First-principles data

We ran rVV10 on ZrPt2S6 [C2/m] and found that its directionally averaged hole effective mass (harmonic mean) is 1.270 m₀. We ran r2SCAN on PNSe [I2_12_12_1, orthorhombic] and found that its directionally averaged hole effective mass (harmonic mean) is 0.910 m₀. When Zn2CdHgS3Se [Pm, monoclinic] is calculated with PBEsol, the directionally averaged hole effective mass (harmonic mean) is 0.209 m₀, the G_Hill is 22.64 GPa, the VRH Young's modulus is 60.87 GPa, the Γ-point frequency of the computational cell's topmost phonon branch is 313.4 cm-1, the Cd3HgS3Se–Zn3HgS3Se mixing energy (Pm endmembers as reference) is -5.224 meV per atom and the Poisson's ratio νH in the Hill approximation is 0.344. When Ca2Cd3ZnO6 [C2, monoclinic] is calculated with r2SCAN (remark: doubtful), the directionally averaged hole effective mass (harmonic mean) is 2.186 m₀.